Calculated properties

Ta3Ir4Ga (C2/m), (001) surface, sites: 1 / RPA, on RPBE's structures / RPA adsorption energy of H: -0.48 eV
Ru2PdPt (P2/m), (001) surface, sites: 2 / RPA, on RPBE's structures / RPA adsorption energy of H: -0.23 eV / E_ads^RPA(CO): -1.00 eV / ΔE_H* − ΔE_CO* at the RPA level: 0.77 eV
Pt2CuGa (P4/mmm), (111) surface, sites: 1 / RPA, on RPBE's structures / RPA adsorption energy of H: -0.58 eV / RPA adsorption energy of S: -1.19 eV / hydrogen adsorption energy minus sulfur adsorption energy within the random-phase approximation (RPA): 0.61 eV
trigonal Hf4Ge2N3 (P-3m1), (0001) facet, sites: 1 / RPA, on RPBE's structures / RPA adsorption energy of H: -0.19 eV / E_ads^RPA(OH): -0.14 eV / ΔE_H* − ΔE_OH* at the RPA level: -0.05 eV